Simulation summary

We ran r2SCAN with HSE06 band edges on Mg on Pr's site in NaPrO2 (I41/amd) (in the growth that favours it most) (remark: further charges may be stable) and found that its formation energy with Fermi level at valence band top (charge +2) is 1.08 eV, its formation energy with Fermi level at valence band top (charge +1) is 1.60 eV, its formation energy with Fermi level at valence band top (charge 0) is 1.94 eV and its formation energy with Fermi level at valence band top (charge -1) is 3.13 eV.

When Sn incorporated on the Mo sublattice (Sn_{Mo}) in molybdenite (MoS₂) (P6₃/mmc) (under the most favorable growth conditions for the defect) is calculated with r2SCAN+rVV10 with HSE06 band edges, the formation energy with Fermi level at valence band top (charge +1) is 3.92 eV, the formation energy with Fermi level at valence band top (charge 0) is 3.90 eV, the formation energy with Fermi level at valence band top (charge -1) is 4.30 eV and the formation energy with Fermi level at valence band top (charge -2) is 5.24 eV.